compound  space group  method  atomic volume [A^3/atom]
tetragonal Hf₂Au₃Zn  P4mm  r2SCAN+D3(BJ)  17.7